ScMnFeCo₃ (No. 160) was studied in LDA (remark: doubtful: it includes the strain energy of another functional's geometry), where its ScMnFe₄–ScMnCo₄ mixing energy (F4̄3m endmembers as reference) equals -11.21 meV per atom.